DFT (r2SCAN) run on KRbPdO2 in C2/m finished: average distance between Rb and its 17 nearest neighbours = 3.238 Å, average distance between K and its 17 nearest neighbours = 3.245 Å
DFT (r2SCAN) run on KRb₃Pd₂O₄ in Cm finished: average distance between Rb and its 17 nearest neighbours = 3.270 Å, average distance between K and its 17 nearest neighbours = 3.269 Å